Q: What does r2SCAN+rVV10 give for a Se substitutional on Te (Se_Te) in TeO₂ in C2/c (1 in every 8 substituted)?
A: The unit-cell parameter a is 7.217 Å, the b lattice parameter is 4.934 Å, the lattice parameter c is 5.222 Å, the average distance from the impurity site to the 4 nearest atoms is 1.863 Å and the atomic volume change ΔΩ/Ω_0 is -0.630 %.

Q: What does DFT-PBEsol give for a Na substitutional on Ca (Na_Ca) in Ca₂SnO₄ in Pbam (1 in every 8 substituted)?
A: The M_tot per cell is 0.997 μ_B and the largest single-site spin moment (m_max) is 0.125 μ_B.

Q: What does HISS give for Cd₂Hg₃S₂Te₃(112̄0) surface in R3m (8.8 Å thick film) (remark: doubtful: it includes the strain energy of another functional's geometry)?
A: The surface formation energy is 0.15 J/m^2.

Task: estimate the DFT-r2SCAN result for Mg₆Ir₂Ag in P3̄m1.
Answer: unit-cell parameter a 4.558 Å, lattice parameter c 8.493 Å, density 6.935 g/cm³, average nearest-neighbor distance 2.685 Å and minimum distance between any two atoms 2.603 Å

Q: What does DFT-HSE06 give for the (110) surface of PtAu3 in Pmmm (11.6 Å film)?
A: The E_vac − E_F is 5.33 eV.

Q: What does SevenNet-0 (machine-learned potential) give for a neutral In antisite on the Sb site (In_Sb) (site 1 of 2) in In₄GaAs₂Sb₃ in I4̄m2 (30-atom supercell, elemental reference states)?
A: The E_form is 0.75 eV.

Task: estimate the SevenNet-l3i5 (machine-learned potential) result for Ni₃Ag₅ in Cmmm.
Answer: ΔH_f 0.24 eV/atom

Q: What does r2SCAN-L give for HfZr₃Ir₄Ni₄ in Cm (remark: doubtful: it includes the strain energy of another functional's geometry)?
A: The ΔH_f is -0.67 eV/atom.